First-principles data

[optB88-vdW] trieuropium tetrasulfide in I-43d: net magnetic moment = 2.71 μB/atom
[HSE06+D3] filled skutterudite EuOs4Sb12 (remark: in its own antiferromagnetic order): net magnetic moment = 0.00 μB/atom; vs experimental value: saturation moment per atom 0.353 μB (filled skutterudite, single crystal, printed per Eu)
[vdW-DF-cx] LaOs2 in P63/mmc: net magnetic moment = 0.00 μB/atom
[r2SCAN+D3] nickel hexathiohypodiphosphate in C2/m (remark: in its own antiferromagnetic order): net magnetic moment = 0.00 μB/atom
[vdW-DF-cx] hexagonal dinickel phosphide: net magnetic moment = 0.00 μB/atom
[DFT-PBE] cobalt(II) niobate in Pbcn: net magnetic moment = 0.33 μB/atom
[r2SCANh] CeNi2Al3 in P6/mmm: net magnetic moment = 0.16 μB/atom
[SCAN] tungsten(IV) telluride in Pmn2_1: net magnetic moment = 0.00 μB/atom